When the reaction Mo(H2O)N* → MoN* + H2O* on Mo/N-terminated β-Mo2N(001) is calculated with harmonic transition-state theory on rev-vdW-DF2 (remark: this method missed its lab check on barriers), the base-10 logarithm of the forward reaction rate constant in s⁻¹ at 200 °C is 6.7, the base-10 logarithm of the forward reaction rate constant in s⁻¹ at 300 °C is 7.7, the base-10 logarithm of the forward reaction rate constant in s⁻¹ at 400 °C is 8.4 and the log10(k_rev/s⁻¹) at 300 °C, per site at unit coverages is 10.5. When the surface reaction RuCl₂(CO)₃(ads) + AlH₂(ads) → RuCl(CO)₃(ads) + AlH₂Cl(ads) on Al-terminated RuAl(100) is calculated with harmonic transition-state theory on optB88-vdW//rev-vdW-DF2 (remark: the same calculation in rev-vdW-DF2 missed its lab check on barriers; only an estimate, as no saddle converged), the common logarithm of the rate constant of the forward reaction in s⁻¹ per site, at 200 °C and unit coverages is 5.9, the common logarithm of the rate constant of the forward reaction in s⁻¹ per site, at 300 °C and unit coverages is 7.1, the common logarithm of the rate constant of the forward reaction in s⁻¹ per site, at 400 °C and unit coverages is 8.1 and the log10(k_rev/s⁻¹) at 300 °C, per site at unit coverages is 0.6. When the surface reaction H₂* + Cl* → HCl* + H* on the Al/Ir-terminated IrAl(110) surface is calculated with harmonic transition-state theory on RPBE//rev-vdW-DF2 (remark: only an estimate, as no saddle converged), the common logarithm of the rate constant of the forward reaction in s⁻¹ per site, at 200 °C and unit coverages is -5.1, the common logarithm of the rate constant of the forward reaction in s⁻¹ per site, at 300 °C and unit coverages is -2.5, the common logarithm of the rate constant of the forward reaction in s⁻¹ per site, at 400 °C and unit coverages is -0.7 and the log10(k_rev/s⁻¹) at 300 °C, per site at unit coverages is -0.6. When the reaction Ti(C2H5)Br3* + H* → TiBr3* + C2H6* on Al-terminated Al3Ti(110) is calculated with harmonic transition-state theory on r2SCAN+rVV10//rev-vdW-DF2 (remark: the same calculation in rev-vdW-DF2 missed its lab check on barriers), the common logarithm of the rate constant of the forward reaction in s⁻¹ per site, at 200 °C and unit coverages is 4.6, the common logarithm of the rate constant of the forward reaction in s⁻¹ per site, at 300 °C and unit coverages is 6.2 and the common logarithm of the rate constant of the forward reaction in s⁻¹ per site, at 400 °C and unit coverages is 7.3. When the reaction MoCpN* → Mo(Cp)* + N* on Mo(111) is calculated with harmonic transition-state theory on r2SCAN+rVV10//rev-vdW-DF2 (remark: the same calculation in rev-vdW-DF2 missed its lab check on barriers), the base-10 logarithm of the forward reaction rate constant in s⁻¹ at 200 °C is 3.8, the base-10 logarithm of the forward reaction rate constant in s⁻¹ at 300 °C is 5.4, the base-10 logarithm of the forward reaction rate constant in s⁻¹ at 400 °C is 6.6 and the log10(k_rev/s⁻¹) at 300 °C, per site at unit coverages is 1.8. We ran harmonic transition-state theory on rev-vdW-DF2 on the reaction Mo(OH)* → Mo* + OH* on Si-terminated hexagonal MoSi2(10-11) (remark: this method missed its lab check on barriers; the saddle has no imaginary mode on a rigid slab) and found that its base-10 logarithm of the forward reaction rate constant in s⁻¹ at 200 °C is 3.9, its base-10 logarithm of the forward reaction rate constant in s⁻¹ at 300 °C is 5.3, its base-10 logarithm of the forward reaction rate constant in s⁻¹ at 400 °C is 6.2 and its log10(k_rev/s⁻¹) at 300 °C, per site at unit coverages is 9.2. We ran harmonic transition-state theory on r2SCAN+rVV10//rev-vdW-DF2 on the surface reaction Rh(CH₂CHCH₂)(CO)₂* + O* ⟶ Rh(CH₂CHCH)(CO)₂* + OH* on the Rh(111) slab (remark: the same calculation in rev-vdW-DF2 missed its lab check on barriers; the slab's lower magnetic state isn't used) and found that its common logarithm of the rate constant of the forward reaction in s⁻¹ per site, at 200 °C and unit coverages is -0.8, its common logarithm of the rate constant of the forward reaction in s⁻¹ per site, at 300 °C and unit coverages is 1.5, its common logarithm of the rate constant of the forward reaction in s⁻¹ per site, at 400 °C and unit coverages is 3.2 and its log10(k_rev/s⁻¹) at 300 °C, per site at unit coverages is 1.1. We ran harmonic transition-state theory on rev-vdW-DF2 on Ta(HCl)(NH)Cl₂* → Ta(NH)Cl₂* + HCl* on the N-terminated ε-TaN(101̄1) surface (remark: this method missed its lab check on barriers; a reactant or product has no intact minimum) and found that its base-10 logarithm of the forward reaction rate constant in s⁻¹ at 200 °C is 6.4, its base-10 logarithm of the forward reaction rate constant in s⁻¹ at 300 °C is 7.5 and its base-10 logarithm of the forward reaction rate constant in s⁻¹ at 400 °C is 8.2. When the elementary step SiF₃* + * → SiF₂* + F* on W(110) is calculated with harmonic transition-state theory on rev-vdW-DF2 (remark: this method missed its lab check on barriers), the base-10 logarithm of the forward reaction rate constant in s⁻¹ at 200 °C is 6.7, the base-10 logarithm of the forward reaction rate constant in s⁻¹ at 300 °C is 7.8, the base-10 logarithm of the forward reaction rate constant in s⁻¹ at 400 °C is 8.5 and the log10(k_rev/s⁻¹) at 300 °C, per site at unit coverages is 9.4. We ran harmonic transition-state theory on rev-vdW-DF2 on the formation of TiBr₃* and an adsorbed bromine atom from TiBr₄* on silicon-terminated C49-type TiSi₂(021) (Miller indices for a < c < b) (remark: this method missed its lab check on barriers; DFT didn't follow the whole path) and found that its base-10 logarithm of the forward reaction rate constant in s⁻¹ at 200 °C is 11.7, its base-10 logarithm of the forward reaction rate constant in s⁻¹ at 300 °C is 11.8, its base-10 logarithm of the forward reaction rate constant in s⁻¹ at 400 °C is 11.9 and its log₁₀ of the surface reaction probability per collision from the gas phase at 300 °C is -0.6. We ran harmonic transition-state theory on RPBE//rev-vdW-DF2 on Al(CH₂CHCH₂)–N(CH₃)₂ bond cleavage in adsorbed Al(CH₂CHCH₂)(N(CH₃)₂), leaving Al(CH₂CHCH₂)* and N(CH₃)₂*, on the Al/Co-terminated (110) surface of CoAl and found that its base-10 logarithm of the forward reaction rate constant in s⁻¹ at 200 °C is 4.5, its base-10 logarithm of the forward reaction rate constant in s⁻¹ at 300 °C is 6.1, its base-10 logarithm of the forward reaction rate constant in s⁻¹ at 400 °C is 7.2 and its log10(k_rev/s⁻¹) at 300 °C, per site at unit coverages is 9.7. When the dissociation of Si₂Cl₆* into SiCl₂SiCl₃* and Cl* on the Si-terminated TiSi(210) surface (lattice parameters b < c < a) is calculated with harmonic transition-state theory on r2SCAN+rVV10//rev-vdW-DF2 (remark: the same calculation in rev-vdW-DF2 missed its lab check on barriers; DFT didn't follow the whole path; the saddle is mainly another motion than the bond's breaking), the base-10 logarithm of the forward reaction rate constant in s⁻¹ at 200 °C is 10.5, the base-10 logarithm of the forward reaction rate constant in s⁻¹ at 300 °C is 10.8, the base-10 logarithm of the forward reaction rate constant in s⁻¹ at 400 °C is 11.0, the log10(k_rev/s⁻¹) at 300 °C, per site at unit coverages is -4.4 and the log₁₀ of the surface reaction probability per collision from the gas phase at 300 °C is 0.0. We ran harmonic transition-state theory on r2SCAN+rVV10//rev-vdW-DF2 on the conversion of H₂O* + O* into 2 OH* on the Ru(0001) slab (remark: the same calculation in rev-vdW-DF2 missed its lab check on barriers) and found that its common logarithm of the rate constant of the forward reaction in s⁻¹ per site, at 200 °C and unit coverages is 6.5, its common logarithm of the rate constant of the forward reaction in s⁻¹ per site, at 300 °C and unit coverages is 7.4, its common logarithm of the rate constant of the forward reaction in s⁻¹ per site, at 400 °C and unit coverages is 8.0 and its log10(k_rev/s⁻¹) at 300 °C, per site at unit coverages is 9.5. When the reaction HCl* + O* → OH* + Cl* on Si-terminated TaSi₂(101̄2) is calculated with harmonic transition-state theory on RPBE//rev-vdW-DF2 (remark: the surface itself rearranges), the common logarithm of the rate constant of the forward reaction in s⁻¹ per site, at 200 °C and unit coverages is 7.0, the common logarithm of the rate constant of the forward reaction in s⁻¹ per site, at 300 °C and unit coverages is 7.7, the common logarithm of the rate constant of the forward reaction in s⁻¹ per site, at 400 °C and unit coverages is 8.2 and the log10(k_rev/s⁻¹) at 300 °C, per site at unit coverages is 5.0. We ran harmonic transition-state theory on RPBE//rev-vdW-DF2 on the reaction chain-C6* → 2 CCC* on Al/Sc-terminated Al3Sc(111) (chain-C6: a chain of bare carbon atoms) and found that its base-10 logarithm of the forward reaction rate constant in s⁻¹ at 200 °C is -2.9, its base-10 logarithm of the forward reaction rate constant in s⁻¹ at 300 °C is -0.1, its base-10 logarithm of the forward reaction rate constant in s⁻¹ at 400 °C is 1.8 and its log10(k_rev/s⁻¹) at 300 °C, per site at unit coverages is -0.3. When the reaction cyclo[CH2CH2CH2CHCHCH]* → chd* + H* on Co(0001) (chd: 1,3-cyclohexadiene) is calculated with harmonic transition-state theory on rev-vdW-DF2 (remark: this method missed its lab check on barriers), the base-10 logarithm of the forward reaction rate constant in s⁻¹ at 200 °C is 9.9, the base-10 logarithm of the forward reaction rate constant in s⁻¹ at 300 °C is 10.4, the base-10 logarithm of the forward reaction rate constant in s⁻¹ at 400 °C is 10.9 and the log10(k_rev/s⁻¹) at 300 °C, per site at unit coverages is 8.0.